DFT results

SrAl2As2 [R-3m] by evGW0 from r²SCAN -> smallest direct gap from eigenvalue self-consistent GW0 1.58 eV
PdBrF [P3m1] by evGW0 from PBE -> smallest direct gap from eigenvalue self-consistent GW0 2.46 eV
Sr2ScAsO6 [Fm-3m] by evGW0 from r²SCAN -> smallest direct gap from eigenvalue self-consistent GW0 6.62 eV
defect chalcopyrite HgGa2Se4 [I-4] by evGW0 from r²SCAN -> smallest direct gap from eigenvalue self-consistent GW0 2.24 eV [experiment: smallest direct gap 1.95 eV (thiogallate, 300 K, optical)]